Simulation summary

We ran r2SCAN on LiTaS3 (Pnma) (biaxial ε∥ = +2%, (010) plane) and found that its lattice constant a is 6.197 Å, its b-axis lattice constant is 11.11 Å, its unit-cell edge length c is 5.852 Å, its mass density is 4.682 g/cm^3, its mean nearest-neighbour distance is 2.339 Å and its min. Li–1NN distance is 2.535 Å.
When C2H6Hg2O6S2 (C2/c) (P = 6 GPa) is calculated with HSE06+D3, the lattice constant a is 14.12 Å, the b-axis lattice constant is 7.838 Å, the unit-cell edge length c is 8.479 Å, the mass density is 5.209 g/cm^3 and the mean nearest-neighbour distance is 1.379 Å.
We ran HSE06 on Rb2O8IBr (I-4m2) (P = 2.5 GPa) and found that its lattice constant a is 5.602 Å, its unit-cell edge length c is 13.73 Å, its mass density is 3.898 g/cm^3, its mean nearest-neighbour distance is 1.877 Å, its min. Rb–1NN distance is 2.800 Å and its distance from rubidium to the furthest atom in its first coordination sphere is 3.260 Å.
In the lab, Rb2MnF4 (K2NiF4 type, I4/mmm) shows a density of 3.95 g/cm³ (293 K, pycnometry). When Rb2MnF4 (Fmmm) is calculated with PBEsol, the lattice constant a is 5.982 Å, the b-axis lattice constant is 5.984 Å, the unit-cell edge length c is 13.74 Å, the mass density is 4.078 g/cm^3 and the mean nearest-neighbour distance is 2.295 Å.
When HfTaV2O6 (R3) is calculated with r2SCAN, the lattice constant a is 5.171 Å, the unit-cell edge length c is 14.69 Å, the mass density is 8.161 g/cm^3, the mean nearest-neighbour distance is 2.046 Å, the min. V–1NN distance is 2.092 Å and the distance from vanadium to the furthest atom in its first coordination sphere is 2.139 Å.
When Ca4Ti3O10 (I4/mmm) (P = 5 GPa) is calculated with HSE06, the lattice constant a is 3.807 Å, the unit-cell edge length c is 26.91 Å, the mass density is 3.951 g/cm^3, the mean nearest-neighbour distance is 2.031 Å, the min. Ti–1NN distance is 1.902 Å and the distance from titanium to the furthest atom in its first coordination sphere is 1.949 Å.
We ran r2SCAN+D3(BJ) on MnFeSe2 (P-4m2) (+3% uniaxial strain along [001]) and found that its lattice constant a is 3.543 Å, its unit-cell edge length c is 6.030 Å, its mass density is 5.896 g/cm^3, its mean nearest-neighbour distance is 2.401 Å, its min. Mn–1NN distance is 2.401 Å and its distance from manganese to the furthest atom in its first coordination sphere is 2.505 Å.
When Ru4Rh2NiAl7 (C2/m) (P = 12 GPa) is calculated with r2SCAN, the lattice constant a is 12.35 Å, the b-axis lattice constant is 4.120 Å, the unit-cell edge length c is 8.736 Å, the mass density is 8.232 g/cm^3, the mean nearest-neighbour distance is 2.496 Å and the min. Ru–1NN distance is 2.486 Å.